Formula  Space group  Case  Theory  Net spin on the atom (in its Voronoi cell) [electrons]
bixbyite In2O3  Ia-3  F on O's site next to interstitial F, charge +1, spin 1/2, about C1 symmetry, nucleus: F with 3 In at 2.12 to 2.28 Å and 1 F at 2.41 Å, part of the defect, 4.31 Å from the atom with the most spin  HSE06 hybrid DFT  0.000